First-principles data

a-Al₂O₃ (7.2 OH/nm²), reaction C3H9OSi* + H* → C3H10OSi at a full inhibitor layer of hexamethyldisilazane (bound by SiMe3(NHSiMe3) + H* → SiC3H9* + SiC3H11N; 2.7 per nm²), 1.11 nm² cell by transition-state theory on rev-vdW-DF2//r2SCAN+rVV10 (remark: r2SCAN+rVV10 missed its lab check on layers' densities and losses; one patch of a glass that a learned potential made; the slab has a lower form) => log10 of the site-normalized net reaction rate in s⁻¹ at 150 °C, with competing channels neglected 6.2, log10 of the site-normalized net reaction rate in s⁻¹ at 250 °C, with competing channels neglected 8.6, log10 of the site-normalized net reaction rate in s⁻¹ at 350 °C, with competing channels neglected 10.1, log10 of the site-normalized net reaction rate in s⁻¹ at 450 °C, with competing channels neglected 10.9
TaN in P6̄m2, Cᵢ diffusion, at rest C takes a site of N and pushes that atom out, in the slowest direction, along [001] by r2SCAN+rVV10 + harmonic transition-state theory on rescaled r2SCAN geometries and vibrations (remark: not checked against measurements; a lower path may have been missed; most of the impurity would be trapped at vacancies, so a measured diffusivity would be lower) => log10 of the diffusion coefficient in m²/s at 100 °C -49.2, log10 of the diffusion coefficient in m²/s at 400 °C -30.5, log10 of the diffusion coefficient in m²/s at 800 °C -21.8, diffusion Ea (local Arrhenius slope, 400 °C) 3.11 eV, base-10 logarithm of the Arrhenius prefactor for diffusion in m²/s at 400 °C -7.3
4H hexagonal Ag by PBEsol + Boltzmann transport with electron-phonon scattering (remark: the same calculation in r2SCAN missed its lab check on Hall coefficients for a constant mean free path) => 295 K ordinary Hall coeff. (low field, B along a, − for electrons, + for holes) -0.933 ×10⁻¹⁰ m³/C, low-field ordinary Hall coeff. (295 K, B ∥ c, n-type negative) -0.579 ×10⁻¹⁰ m³/C, orientationally averaged weak-field ordinary Hall coefficient at 295 K -0.815 ×10⁻¹⁰ m³/C, Hall mobility μH limited by electron-phonon scattering (T = 295 K, from orientationally averaged quantities) 45 cm² V⁻¹ s⁻¹
α-quartz SiO2 in P3221, Bi on Si's site by hybrid DFT (HSE06) => r_min(Bi–O), charge state q = -3 2.14 angstrom, off-center distance of the Bi dopant, charge state -3 0.86 angstrom
oxidative addition reaction Fe(CO)₄ + H₂ → FeH₂(CO)₄ in the gas phase by ωB97M-V//ωB97X-D3(BJ) (remark: this method missed its lab check on activation energies) => enthalpy of the singlet transition state for step 2 of 2 relative to the separated reactants at 298 K -57.6 kJ/mol
a-SiCN:H with 39 at.% H (modeled as Si₃₆N₂₂C₂₈H₅₄), one H2 molecule, at one cell's bottleneck, centred 2.11 Å from the nearest atom of the undisturbed glass, closest contact H to H 1.90 Å by r2SCAN+rVV10 (remark: not checked against measurements; the glass is a bond-switching model; what the saddle joins is unconfirmed; the top is approximate, as no saddle converged) => permeation barrier (highest point on the lowest-barrier path through the glass, relative to the free gas) 0.08 eV, diffusion activation energy ED (maximum along the most favourable pathway through the glass, measured from the most stable site) 0.17 eV, ΔZPE (permeation barrier) 0.07 eV
erbium-doped zinc blende GaN, 4.17 at.% on the cation sublattice, stress-free, one quasi-random Ga46Er2N48 cell by r2SCAN+rVV10 => V per cation 23.06 Å3
Rh(acac)3 adsorbate on a clean Cu(111) slab, coverage 0.67 per nm², intact by r2SCAN+rVV10 (remark: this method missed its lab check) => ΔE_ads (negative means binding) -0.95 eV